DFT results

r2SCAN predicts that tetragonal AuAlTi2O6 (P4/mmm) (external pressure of 12 GPa) (remark: doubtful: the average over energy may be far from the value at the Fermi level itself, and can even change the other way) has an electronic density of states near the Fermi level (within about 0.2 eV) of 0.165 states/eV per atom.
PBEsol gives RuCu3Al5 (I-4m2) (-1.2% uniaxial strain along [100]) an electronic density of states near the Fermi level (within about 0.2 eV) of 0.465 states/eV per atom, a strain-induced change in total energy of 0.814 meV/atom and an axial stress under uniaxial loading (tensile positive) of -1.190 GPa.